Computed values

Within r2SCAN on HSE06 geometries, a Ta interstitial defect (Taᵢ) in α-Al₂O₃ (charge 0, spin 1/2, about C1 symmetry, nucleus: Al with 5 O at 1.84 to 2.09 Å, 2.58 Å from the atom with the most spin) (remark: the isotropic part lacks core polarization) is found to have an isotropic hyperfine parameter a for ²⁷Al of -103 MHz and an axial part b of the aluminum-27 hyperfine interaction (A∥ = A_iso + 2b) of -1.99 MHz.
Within PBEsol on HSE06 geometries, a complex of substitutional S on the N site and substitutional Li on the Al site (S_N–Li_Al) in AlN (charge +1, spin 1, about Cs symmetry, nucleus: Al with 4 N at 1.86 to 1.93 Å, 1.93 Å from the atom with the most spin, mean of 2 alike) (remark: the isotropic part lacks core polarization) is found to have an isotropic hyperfine parameter a for ²⁷Al of -8.92 MHz and an axial part b of the aluminum-27 hyperfine interaction (A∥ = A_iso + 2b) of 0.92 MHz.